| Crystal | Space group | System | Theory | Remark | Result |
|---|---|---|---|---|---|
| ordered Cd0.75Hg0.25S | P-4m2 | I dopant on a S site (I(S)) (next to 4 Cd), on 1 of 16 sublattice sites | LDA | doubtful: it includes the strain energy of another functional's geometry | substitutional energy 0.75 eV |
| Sr3ScFe2O9 | P-3m1 | La dopant on a Sr site (La(Sr)) (site 2 of 2), on 1 of 9 sublattice sites | r2SCAN | - | density of electronic states g(E) within roughly 0.4 eV on either side of the Fermi level 0.134 states/eV per atom; spin polarisation in the vicinity of the Fermi level 76.87 %; total spin moment per cell 22 μ_B; maximum local spin moment 3.139 μ_B |
| In3GaTe3Se | Pm | - | r2SCAN+D3(BJ) | - | ΔE_f -0.46 eV atom⁻¹ |
| VAu7Cu8 | Fmmm | pair in the close arrangement | LDA | - | density of electronic states g(E) within roughly 0.4 eV on either side of the Fermi level 0.390 states/eV per atom |
| CaMg2Hf9N3 | P-3m1 | - | SevenNet-0 (machine-learned potential) | - | polycrystalline transverse sound velocity 2.504 km s⁻¹; Debye characteristic temperature from elastic data 313.5 K |
| LaIrAl6 | P4/mmm | Zr dopant on a La site (Zr(La)), on 1 of 4 sublattice sites | PBEsol+SOC | - | density of electronic states g(E) within roughly 0.4 eV on either side of the Fermi level 0.345 states/eV per atom |
| Ti4CrPd3 | P4/mmm | - | MACE-MPA-0 (machine-learned potential) | without LO-TO splitting | top zone-centre optical mode 267 1/cm |
| SrAuSbSe3 | P21/m | (010) surface, 6.0 Å film | HISS | - | electron affinity χ 3.83 eV |
| NbMo5 | C2/m | - | r2SCAN | - | mean atomic volume 16.0 Å3/atom |
| Nb3SiN | Cmcm | - | MACE-MPA-0 (machine-learned potential) | without LO-TO splitting | top zone-centre optical mode 538 1/cm |
| Al2TaNbO8 | Cm | N dopant on an O site (N(O)) (site 8 of 8), x_N = 12.5% | PBEsol | doubtful | calculated largest energy gap near the Fermi level 2.362 eV |
| Ba2Sr3Pd | Immm | - | HSE12 | - | calculated energy gap 0.00 eV |
| TaCu2Al | P4mm | Ga dopant on an Al site (Ga(Al)), on 1 of 8 sublattice sites | HSE06 | - | density of electronic states g(E) within roughly 0.4 eV on either side of the Fermi level 0.287 states/eV per atom |
| Sc4Pt2AuAg | R-3m | (11-20) face, film thickness 7.0 Å | r2SCAN+SOC | doubtful: it includes the strain energy of another functional's geometry | surface energy σ 1.23 J m-2 |
| Sc3PdGe3 | C2/m | (100) face, film thickness 9.5 Å | r2SCAN | - | calculated energy gap 0.00 eV |
| Co2ZnSi | P4/mmm | (110) face, film thickness 11.4 Å | PBEsol | - | work function Φ 4.94 eV |